Computed values

Calculations on Ca-substituted GaAs (F-43m, 1.56% Ca occupancy on the Ga site, 3.4×10²⁰ cm⁻³) (periodically repeated neutral dopants, lattice constants fixed at the undoped r2SCAN values, no SOC) with TASK on r²SCAN geometries (remark: not checked against measurements) yield a Fermi level below the valence band edge (undoped host with as many holes in rigid bands) of 0.151 eV and a density of states at the Fermi level (undoped host with as many holes in rigid bands) of 3.5e+21 per eV per cm³.
With transition-state theory on RPBE with r²SCAN+rVV10's prefactor, we obtain for a single H adatom on Al(110) (remark: the same calculation in r2SCAN+rVV10 missed its lab check on barriers) a rate per path of hopping in the easiest direction (25 °C) of 2.1e+08 s⁻¹, a rate per path of hopping in the easiest direction (100 °C) of 1.8e+09 s⁻¹, a rate per path of hopping in the easiest direction (250 °C) of 2.1e+10 s⁻¹ and a rate per path of hopping in the easiest direction (400 °C) of 8.5e+10 s⁻¹.